DFT results

PBEsol predicts that monoclinic ordered Ga0.5Al0.5N in Pm, monoclinic has a relative energy vs. the P2/m polymorph of -2.82 meV atom⁻¹.
RPBE predicts that orthorhombic TaW in Cmmm, orthorhombic (remark: doubtful: it includes the strain energy of another functional's geometry) has a relative energy vs. the P2/m polymorph of -9.75 meV atom⁻¹.
LDA gives rhombohedral RhRu in R-3m, rhombohedral (remark: doubtful: it includes the strain energy of another functional's geometry) a relative energy vs. the P2/m polymorph of 51.92 meV atom⁻¹.
PBE predicts that cubic perovskite LaO3Sc in Pm-3m, cubic has a relative energy vs. the P2/m polymorph of -15.15 meV atom⁻¹.
LDA gives rhombohedral CoCu in R-3m, rhombohedral (remark: doubtful: it includes the strain energy of another functional's geometry) a relative energy vs. the P2/m polymorph of 5.74 meV atom⁻¹.
r2SCAN predicts that hexagonal Co3Ni in P63/mmc, hexagonal (remark: doubtful: it includes the strain energy of another functional's geometry) has a relative energy vs. the P2/m polymorph of -25.66 meV atom⁻¹.
PBE gives In3GaN4 in P3m1 (remark: doubtful: it includes the strain energy of another functional's geometry) a relative energy vs. the P2/m polymorph of -285.7 meV atom⁻¹.
r2SCAN gives rhombohedral AlCo in R-3m, rhombohedral (remark: doubtful: it includes the strain energy of another functional's geometry) a relative energy vs. the P2/m polymorph of 193.0 meV atom⁻¹.
MEAM (force field) gives L10 CoNi in P4/mmm a relative energy vs. the P2/m polymorph of 1.26 meV atom⁻¹.
PET-OMat-S (machine-learned potential) predicts that tetragonal Fe3Mn in P4/mmm, tetragonal has a relative energy vs. the P2/m polymorph of -11.60 meV atom⁻¹.
optB86b-vdW+U gives rhombohedral Co3Li4MnO8 in R-3m, rhombohedral (remark: doubtful: it includes the strain energy of another functional's geometry) a relative energy vs. the P2/m polymorph of 66.98 meV atom⁻¹.